- Cs4AsI in No. 166, germanium dopant on an arsenic site, substitution level 1/4: DFT (PBEsol) electronic DOS in a window of about ±0.4 eV centered on the Fermi energy 0.559 states/eV per atom
- Fe2UP2 in No. 139: TM DOS spin polarization near E_F 24.90 %, maximum site-projected spin moment 1.074 Bohr magnetons
- Pd3Au7 in C2/m: EAM (force field) bulk modulus K 174 GPa
- Ba5Au2O8 in I4/mmm, neutral O interstitial, 30-atom cell, from the pure elements: DFT (PBEsol) defect formation enthalpy ΔH_f 0.72 eV
- Mo3Ti in No. 225, (110)-oriented surface, t_film = 4.4 Å: hybrid DFT (HSE06) (remark: doubtful) electronic DOS in a window of about ±0.2 eV centered on the Fermi energy 0.804 states/eV per atom
- AuCuCs2I6 in No. 139, (100)-oriented surface, t_film = 8.1 Å: PET-OMat-S+D3(BJ) (machine-learned potential) γ_surf 0.18 J m-2
- hafnon (hafnium orthosilicate), iridium dopant on a hafnium site, substitution level 1/8: DFT (r2SCAN) calculated energy gap between occupied and unoccupied states 0.670 eV
- Y2O3 (yttria), (001) slab, ~13 Å thick, outermost Y replaced by Sc: hybrid DFT (HSE06) ionisation energy 6.24 eV
- ordered In0.5Al0.5Cl3 in No. 5: r²SCAN+rVV10 mean atomic volume 24.2 Å^3/atom
- monoclinic lanthanum oxyorthosilicate, bismuth dopant on a silicon site, substitution level 1/4: Hartree-Fock calculated energy gap between occupied and unoccupied states 10.11 eV
- GaRu2Sc3 in No. 123: DFT (r2SCAN) mean atomic volume 17.1 Å^3/atom
- PtVHf2 in No. 123: MACE-MPA-0 (machine-learned potential) E_form -0.53 eV atom⁻¹
- InCu2Ba in No. 194: DFT (PBEsol) mean atomic volume 24.1 Å^3/atom
- Ag8InTe6 in No. 1, two widely spaced dopants: DFT (PBEsol) electronic DOS in a window of about ±0.4 eV centered on the Fermi energy 0.345 states/eV per atom
- Mg2Cd3S5 in Imm2, (010) surface, 10.2 Å film: DFT (r2SCAN) CBM depth below vacuum 3.70 eV
- WNbTa2Si8 in No. 10: DFT (r2SCAN) length of lattice vector a 6.511 Å, lattice parameter b 3.250 Å, unit-cell parameter c 8.705 Å
- TlSbTeO6 in P312: DFT (r2SCAN) calculated largest energy gap near the Fermi level 2.284 eV, calculated energy gap between occupied and unoccupied states 2.284 eV
- VMo8 in I4/mmm: DFT (PBEsol) electronic DOS in a window of about ±0.2 eV centered on the Fermi energy 0.554 states/eV per atom, Voigt–Reuss–Hill shear modulus 124.1 GPa, Young's modulus E in the Hill approximation 323.2 GPa, elastic stiffness constant C11 491.1 GPa, elastic stiffness constant C12 168.5 GPa, elastic stiffness constant C13 160.9 GPa
- V2Ti2C3 in No. 12, (010)-oriented surface, t_film = 6.0 Å: DFT (r2SCAN) (remark: doubtful) vacuum work function 3.50 eV
- TlYSeTe in No. 187, (11-20)-oriented surface, t_film = 8.4 Å: mBEEF CBM depth below vacuum 2.97 eV
- Mg2Zn3S5 in Imm2, neutral S interstitial, 30-atom cell, from the pure elements: hybrid DFT (HSE06) (remark: doubtful: it includes the strain energy of another functional's geometry) defect formation enthalpy ΔH_f 1.82 eV
- WAs in No. 63: DFT (PBEsol) electronic DOS in a window of about ±0.4 eV centered on the Fermi energy 0.567 states/eV per atom
- In2PtCa8 in No. 2, tin dopant on an indium site, substitution level 1/6: PET-OMat-S (machine-learned potential) substitution energy -0.68 eV
- CuZnGa2In2O8 in No. 6: DFT (r2SCAN) strong-absorption onset (α = 10 μm⁻¹) 3.281 eV, R at 589 nm 13.13 %, real refractive index (589 nm) 2.134, extinction coefficient at 589 nm 0.066, real refractive index (193 nm) 1.995, extinction coefficient at 193 nm 0.517
- InBPAs in No. 25, neutral phosphorus antisite on the arsenic site, simulation box of 32 atoms: hybrid DFT (HSE06) electronic DOS in a window of about ±0.4 eV centered on the Fermi energy 0.016 states/eV per atom
- CaCu2As2 in P-3m1, Si substituting for As, 1 in 18: DFT (r2SCAN) electronic DOS in a window of about ±0.4 eV centered on the Fermi energy 0.610 states/eV per atom
- ordered LaIn0.25Ga0.75 in No. 166, (11-20)-oriented surface, t_film = 5.3 Å: DFT (PBEsol) (remark: doubtful: the cells may differ in a second way, such as a distortion that only some of them made, so their differences needn't come from the stated change) electronic DOS in a window of about ±0.2 eV centered on the Fermi energy 0.872 states/eV per atom
- In4MgCa3 in No. 123, (110)-oriented surface, t_film = 10.5 Å: DFT (PBEsol) (remark: doubtful: the cells may differ in a second way, such as a distortion that only some of them made, so their differences needn't come from the stated change) electronic DOS in a window of about ±0.2 eV centered on the Fermi energy 0.500 states/eV per atom
- HfTiN2 in R-3m, (11-20) surface, 7.7 Å film: DFT (PBEsol) electronic DOS in a window of about ±0.2 eV centered on the Fermi energy 0.539 states/eV per atom
- Ti3FeAl3Si2 in P31m, neutral Fe-on-Ti antisite, 27-atom cell: DFT (r2SCAN) (remark: doubtful) net μ_spin per cell 2.092 Bohr magnetons
- β-bismuth tantalate, nickel dopant on a bismuth site (site 2 of 2), doped with 12.5% nickel: PBEsol+DMFT largest paramagnetic-state d-shell local moment at long times 1.076 Bohr magnetons, instantaneous d-shell moment (maximum over sites) 1.367 Bohr magnetons
- HfSb2 (hafnium diantimonide) in No. 140: DFT (PBEsol) elastic stiffness constant C33 143.5 GPa, elastic stiffness constant C44 53.44 GPa, Voigt-Reuss-Hill Poisson ratio ν_VRH 0.267, aggregate compressional wave velocity V_P 4.139 km s⁻¹, polycrystalline shear wave velocity 2.334 km s⁻¹, elastic Debye temperature θ_D 271.4 K